Computed values

Tl₂CuBrCl₃ in Immm | r²SCAN+rVV10 | computed energy gap: 0.00 eV
Rb₄CeNp₃S₈ in R3̄m | r²SCAN+rVV10 | computed energy gap: 0.50 eV
La₂GeRuO₈ in C2 | DFT-HSE06 | computed energy gap: 2.01 eV
Sr2CoMoO6 in P-1 | GW (G₀W₀@r²SCAN) | computed energy gap: 1.22 eV
As2I4 in P-1 | DFT-HSE06 | computed energy gap: 2.04 eV
Ca₇Ge₃N₂ in Cmmm | DFT-HSE06 | computed energy gap: 0.00 eV
Ca₅SiO₄(PO₄)₂ in P2₁2₁2₁ | DFT-HSE06 | computed energy gap: 6.63 eV; vs lab value: Ca5SiO4(PO4)2 (Pnma): optical gap = 5.16 eV (powder, diffuse reflectance)
Ca2LaTaO6 in C2/m | DFT-r2SCAN | computed energy gap: 3.94 eV
Ni₃(PO₄)₂ (nickel(II) phosphate) in P2₁/c | DFT-HSE06 | computed energy gap: 4.68 eV
C13H11BF2N2O in P-1 | DFT-HSE06 | computed energy gap: 3.39 eV
ErAG garnet | DFT-HSE06 (remark: 4f levels left out) | computed energy gap: 6.45 eV
NbW in Cmmm | DFT-r2SCAN | computed energy gap: 0.00 eV
NaCd4As3 in R-3m | DFT-HSE06 | computed energy gap: 0.07 eV
SnGeOF₂ in C2/m | DFT-HSE06 | computed energy gap: 3.72 eV
CeNbO₄Cl in C2/m | DFT-HSE06 | computed energy gap: 2.74 eV
KPuCl₅ in C2/c | DFT-HSE06 | computed energy gap: 2.52 eV
Ag₆Zn₂Al in C2/c | DFT-r2SCAN | computed energy gap: 0.00 eV
ordered MgGa₀.₅Al₁.₅ in R3̄m | DFT-r2SCAN | computed energy gap: 0.00 eV
AgGaSn3 in C2/m | DFT-HSE06 | computed energy gap: 0.00 eV
Al₃AsSe₃ in Cm | DFT-HSE06 | computed energy gap: 1.98 eV
C15H11NO in P-1 | DFT-HSE06 | computed energy gap: 3.33 eV
Pu₂H₂I₃Br in P3m1 | r²SCAN+rVV10 | computed energy gap: 0.61 eV
LiTi3Se6 in P-3m1 | DFT-HSE06 | computed energy gap: 0.00 eV
Ag2ZnAuCl6 in P1 | r²SCAN+rVV10 | computed energy gap: 0.75 eV
CaMg₁₄VO₁₆ in P4/mmm | DFT-HSE06 | computed energy gap: 3.07 eV
RbInBr₂ in Pmmn | DFT-HSE06 | computed energy gap: 3.26 eV
LiPu₂S₃ in Immm | DFT-r2SCAN | computed energy gap: 0.00 eV
LaMg2Cu9 in P63/mmc | DFT-r2SCAN | computed energy gap: 0.00 eV
Hf₂Rh₅As in Pbam | DFT-HSE06 | computed energy gap: 0.00 eV
Rb₃HgNp₃S₈ in C2/m | DFT-HSE06 | computed energy gap: 0.00 eV
La₄RuSi in C2/c | DFT-r2SCAN | computed energy gap: 0.00 eV
Li3VS4 in P-43m | r²SCAN+rVV10 | computed energy gap: 2.15 eV